First-principles data

Compound & Case & Functional & Remark & Result \\
\hline
amorphous Y2Si2O7 & one He atom & PBE0-D3(BJ) on r2SCAN+rVV10 geometries & not checked against measurements; a learned potential made the glass & E_sol (most stable site, vs. free gas, < 0 if bound, median of 5 cells) 0.04 eV \\
amorphous phase of Sc2O3 & one H2 molecule & PBE0-D3(BJ) on r2SCAN+rVV10 geometries & not checked against measurements; a learned potential made the glass; for the intact gas, which may also react with the glass & E_sol (most stable site, vs. free gas, < 0 if bound, median of 5 cells) 0.32 eV \\
amorphous phase of TiSi2O6 & one Ar atom & r2SCAN+rVV10 & not checked against measurements; a learned potential made the glass; in some cells counted from a lower form of the glass & E_sol (most stable site, vs. free gas, < 0 if bound, median of 5 cells) -0.27 eV; ΔE_sol with ZPE (most stable site, relative to the free gas, < 0 if bound, median of 5 cells) -0.26 eV \\
amorphous SnO2 & one N2 molecule & PBE0-D3(BJ) on r2SCAN+rVV10 geometries & not checked against measurements; a learned potential made the glass; for the intact gas, which may also react with the glass & E_sol (most stable site, vs. free gas, < 0 if bound, median of 5 cells) 1.42 eV \\